Calculated properties

tetragonal Al2CuRu (P4/mmm, #123) by PET-OMat-S (machine-learned potential) -> cell volume per atom 13.4 Å³ per atom
V3CrO8 (C2/m) by PBE -> magnetic moment 0.42 μB per atom
cubic ZnAu2 (Fd-3m, #227) by PBEsol -> mass density 13.64 g cm⁻³, mean NN distance 2.860 Å, lattice parameter along the a axis 7.648 Å, average of the 16 shortest interatomic distances from the Zn site 3.206 Å
tetragonal Ni2CoFe3 (P4/mmm, #123) by r2SCAN (remark: doubtful: it includes the strain energy of another functional's geometry) -> formation energy from the elements -0.06 eV/atom